First-principles data

DFT (r2SCAN) predicts that YLuGe2 (Pmma, no. 51) (1/1 SL) has a mean distance from Lu to its 7 nearest neighbours of 2.996 Å.